Simulation summary

Formula & Symmetry & System & Functional & Remark & Result \\
\hline
O$_2$Pd & #58 & p-type carriers & HSE06 + spin-orbit coupling & - & Seebeck coefficient (1e+18 cm⁻³ doping, 300 K) 617 μV/K; Seebeck coefficient (1e+19 cm⁻³ doping, 300 K) 420 μV/K; Seebeck coefficient (1e+20 cm⁻³ doping, 300 K) 234 μV/K; Seebeck coefficient (1e+21 cm⁻³ doping, 300 K) 122 μV/K \\
Al$_5$W & #182 & p-type carriers & HSE06 + spin-orbit coupling & - & Seebeck coefficient (1e+20 cm⁻³ doping, 300 K) 1 μV/K; Seebeck coefficient (1e+21 cm⁻³ doping, 300 K) 1 μV/K \\
B$_{12}$ClH$_{12}$Rb$_3$ & #166 & p-type carriers & HSE06 + spin-orbit coupling & The holes are so heavy that they may hop rather than move in bands, which the calculation assumes & Seebeck coefficient (1e+18 cm⁻³ doping, 300 K) 750 μV/K; Seebeck coefficient (1e+19 cm⁻³ doping, 300 K) 551 μV/K; Seebeck coefficient (1e+20 cm⁻³ doping, 300 K) 353 μV/K; Seebeck coefficient (1e+21 cm⁻³ doping, 300 K) 159 μV/K \\
Bi$_4$Se$_3$Te$_3$ & #8 & p-type carriers & r²SCAN + spin-orbit coupling & The undoped crystal's own electrons and holes change the coefficient by 10 μV/K or more up to 10¹⁸ per cm³ at 300 K, up to 10¹⁹ at 600 K and up to 10²⁰ at 900 K, and the second set's often at heavier doping and lower temperature too. Those values, of which some even have their sign reversed, hang on the gap, and on giving electrons and holes the same relaxation time. r2SCAN usually makes a gap too narrow. HSE06 gives these bands a gap of 0.21 eV & Seebeck coefficient (1e+21 cm⁻³ doping, 300 K) 28 μV/K \\
Sr5Nb4O15 & P-3c1 & holes & r²SCAN + spin-orbit coupling & The holes are so heavy that they may hop rather than move in bands, which the calculation assumes & Seebeck coefficient (1e+18 cm⁻³ doping, 300 K) 776 μV/K; Seebeck coefficient (1e+19 cm⁻³ doping, 300 K) 578 μV/K; Seebeck coefficient (1e+20 cm⁻³ doping, 300 K) 379 μV/K; Seebeck coefficient (1e+21 cm⁻³ doping, 300 K) 179 μV/K \\
CHf$_2$Tl MAX phase & - & p-type carriers & HSE06 + spin-orbit coupling & - & Seebeck coefficient (1e+20 cm⁻³ doping, 300 K) 2 μV/K; Seebeck coefficient (1e+21 cm⁻³ doping, 300 K) 6 μV/K \\
BiCuO$_2$ & #12 & p-type carriers & HSE06 + spin-orbit coupling & - & Seebeck coefficient (1e+18 cm⁻³ doping, 300 K) 738 μV/K; Seebeck coefficient (1e+19 cm⁻³ doping, 300 K) 540 μV/K; Seebeck coefficient (1e+20 cm⁻³ doping, 300 K) 342 μV/K; Seebeck coefficient (1e+21 cm⁻³ doping, 300 K) 145 μV/K \\
OZn & #186 & p-type carriers & HSE06 + spin-orbit coupling & - & Seebeck coefficient (1e+18 cm⁻³ doping, 300 K) 647 μV/K; Seebeck coefficient (1e+19 cm⁻³ doping, 300 K) 449 μV/K; Seebeck coefficient (1e+20 cm⁻³ doping, 300 K) 257 μV/K; Seebeck coefficient (1e+21 cm⁻³ doping, 300 K) 100 μV/K \\
LaTe$_3$ & #63 & n-type carriers & HSE06 + spin-orbit coupling & - & Seebeck coefficient (1e+18 cm⁻³ doping, 300 K) 0 μV/K; Seebeck coefficient (1e+19 cm⁻³ doping, 300 K) 0 μV/K; Seebeck coefficient (1e+20 cm⁻³ doping, 300 K) 0 μV/K; Seebeck coefficient (1e+21 cm⁻³ doping, 300 K) 0 μV/K \\
N$_5$NaTa$_3$ & #63 & p-type carriers & r²SCAN + spin-orbit coupling & The undoped crystal's own electrons and holes change the coefficient by 10 μV/K or more up to 10²¹ per cm³ at 300 K, up to 10²¹ at 600 K and up to 10²¹ at 900 K, and the second set's often at heavier doping and lower temperature too. Those values hang on the overlap, and on giving electrons and holes the same relaxation time. r2SCAN can close a real gap. HSE06 gives these bands no gap & Seebeck coefficient (1e+20 cm⁻³ doping, 300 K) 5 μV/K \\
vacancy-ordered double perovskite Cs$_2$I$_6$Pd & - & p-type carriers & HSE06 + spin-orbit coupling & - & Seebeck coefficient (1e+18 cm⁻³ doping, 300 K) 599 μV/K; Seebeck coefficient (1e+19 cm⁻³ doping, 300 K) 403 μV/K; Seebeck coefficient (1e+20 cm⁻³ doping, 300 K) 218 μV/K; Seebeck coefficient (1e+21 cm⁻³ doping, 300 K) 90 μV/K \\
rock-salt LaN & Fm-3m & holes & HSE06 + spin-orbit coupling & - & Seebeck coefficient (1e+18 cm⁻³ doping, 300 K) 555 μV/K; Seebeck coefficient (1e+19 cm⁻³ doping, 300 K) 360 μV/K; Seebeck coefficient (1e+20 cm⁻³ doping, 300 K) 188 μV/K; Seebeck coefficient (1e+21 cm⁻³ doping, 300 K) 71 μV/K \\
Ba$_2$Se$_3$Te & #71 & p-type carriers & HSE06 + spin-orbit coupling & - & Seebeck coefficient (1e+18 cm⁻³ doping, 300 K) 0 μV/K; Seebeck coefficient (1e+19 cm⁻³ doping, 300 K) 0 μV/K; Seebeck coefficient (1e+20 cm⁻³ doping, 300 K) -1 μV/K; Seebeck coefficient (1e+21 cm⁻³ doping, 300 K) -18 μV/K \\
Ba3YInS6 & R-3c & electrons & r²SCAN + spin-orbit coupling & - & Seebeck coefficient (1e+21 cm⁻³ doping, 300 K) -78 μV/K \\
shimazakiite-4O (B$_2$Ca$_2$O$_5$) & - & n-type carriers & r²SCAN + spin-orbit coupling & - & Seebeck coefficient (1e+18 cm⁻³ doping, 300 K) -417 μV/K; Seebeck coefficient (1e+19 cm⁻³ doping, 300 K) -225 μV/K; Seebeck coefficient (1e+20 cm⁻³ doping, 300 K) -76 μV/K \\
Ge$_2$Na$_6$S$_7$ & #15 & p-type carriers & HSE06 + spin-orbit coupling & The holes are so heavy that they may hop rather than move in bands, which the calculation assumes & Seebeck coefficient (1e+21 cm⁻³ doping, 300 K) 134 μV/K \\